- Rb$_2$AuSn (space group I$\bar{4}$c2): r2SCAN formation energy -0.31 eV per atom
- Cs2Ag2BeAs2 (space group C2/m): r2SCAN volume 36.3 Å³ per atom